Computed values

Within DFT (PBEsol), diffusion of the pair of substitutional Ta and a vacancy on Si sites along the coincidence interface of tetragonal MoSi2(110) with Ti-terminated TiN(111) (surface cell ratio 4:9, misorientation 0.1°, ε1 = 0.9% and ε2 = 0.6% in TiN) (remark: the same calculation in r2SCAN missed its lab check; an idealized interface; may be too low, as the bulk's cell is small) is found to have a migration barrier in the easiest direction minus the bulk's, plus the segregation energy of -0.41 eV.
Within r2SCAN meta-GGA, a Nb_Ta center in hexagonal tantalum disilicide (space group P6₂22) (remark: not checked against measurements) is found to have a Nb impurity formation energy, referenced to bulk Nb and bulk Ta of -0.24 eV.
Within ωB97M-V/SMD//B3LYP-D4 with 12 explicit outer waters, the aqueous half-reaction [TiCl3(OH)(H2O)2] + e⁻ ⇌ [TiCl3(OH)(H2O)2]⁻ (remark: the method's mean absolute error on like measurements is 0.19 V) is found to have an E° vs SHE of 0.27 V.
Within HSE06 hybrid DFT, H interstitial defect in the vicinity of the orthorhombic Hf₀.₅Zr₀.₅O₂(100)/a-Al₂O₃ interface (3.6 Å from interface 1 in a-Al₂O₃, bonded to 1 O for q = +1 and to 2 Al for q = -1) (remark: one site in one model; a metastable level; this method missed its lab check) is found to have an ε(0/-1) − E_VBM (orthorhombic Hf₀.₅Zr₀.₅O₂) of 2.45 eV, a (0/-1) transition level below the conduction band minimum of orthorhombic Hf₀.₅Zr₀.₅O₂ of 3.12 eV, a 0/-1 CTL referenced to the VBM of amorphous Al₂O₃ of 1.99 eV and a conduction band minimum of amorphous Al₂O₃ minus the (0/-1) charge transition level of 3.45 eV.